Calculated properties

According to VASP (PBEsol, Makov-Payne), VO3 (threefold site) adjacent to Nb in HfO2 with Δμ(O) = −3 eV (remark: Fermi level 2 eV below the conduction edge) has an E^f of 1.75 eV.